Task: estimate the r²SCAN result for the (110) surface of K2YO6I in Fm-3m (5.8 Å film).
Answer: E_vac − E_VBM 5.94 eV

Task: estimate the HISS result for a two-dimensional (2D) nanosheet of NiO8Re2 in P-3m1 (2 layers thick).
Answer: E_vac − E_VBM 10.27 eV

Task: estimate the PBEsol result for the (10-10) surface plane of BiInSe2 in R-3m (11.0 Å thin film).
Answer: E_vac − E_VBM 4.46 eV

Task: estimate the PBEsol+D3(BJ) result for the (010) surface plane of BiPSr2Zn in P21/m (4.5 Å thin film).
Answer: E_vac − E_VBM 4.05 eV